| Crystal | Space group | Case | Functional | Remark | Result |
|---|---|---|---|---|---|
| trigonal TlNaCu2Se2 | P-3m1 | - | HSE06 | doubtful: it includes the strain energy of another functional's geometry | E_f -0.57 eV per atom |
| InGa5BSb7 | R3m | - | r2SCAN+rVV10+SOC | - | atomic volume 27.8 Å^3/atom |
| In5P4Sb | Cm | +2% uniaxial strain along [100] | r2SCAN | - | atomic volume 27.7 Å^3/atom |
| tetragonal MgPd5Se | P4/mmm | - | PET-OMat-S (machine-learned potential) | - | atomic volume 16.4 Å^3/atom |
| Ba2Ca2SbTe2Cl | I4/mmm | - | HISS+SOC | doubtful: it includes the strain energy of another functional's geometry | energy relative to the composition-weighted average of Ba4SbTe2Cl and Ca4SbTe2Cl in their I4/mmm forms 48.15 meV per atom |
| tetragonal TiTaZrAl5 | P4/mmm | - | PBEsol | without LO-TO splitting | maximum zone-center phonon frequency (no LO-TO splitting) 318 cm⁻¹ |
| tetragonal CsMgAgTe2 | I-4m2 | - | PBEsol on HSE06 bands+SOC | - | direction-averaged μ_e at 300 K 201.7 cm²/(V s); electron mobility perpendicular to the c axis at 300 K 207.7 cm²/(V s); electron mobility along the c axis at 300 K 189.5 cm²/(V s) |
| In3As2 | R-3m | - | HSE06 | without LO-TO splitting | maximum zone-center phonon frequency (no LO-TO splitting) 152 cm⁻¹ |
| tetragonal MgPd2Cu | P4/mmm | - | LDA | - | E_f -0.46 eV per atom |
| tetragonal FeBi2 | I4/mcm | - | r2SCAN | - | elastic stiffness constant C13 49.79 GPa; elastic stiffness constant C33 113.6 GPa; elastic stiffness constant C44 16.77 GPa; maximum spin magnetic moment on a single atom 2.994 Bohr magnetons; ν_VRH 0.346; speed of sound (longitudinal, polycrystalline) 2.956 km/s |
| trigonal Pt2CuB | P-3m1 | - | HSE06 | - | E_f -0.20 eV per atom |
| rhombohedral ordered Cd0.2Zn0.8S0.6Te0.4 | R3m | +1.5% biaxial strain in the (11-20) plane, other dimensions held | HSE06 | - | minimum optical phonon frequency ω_min at the Γ point (imaginary modes negative) 30.91 cm⁻¹ |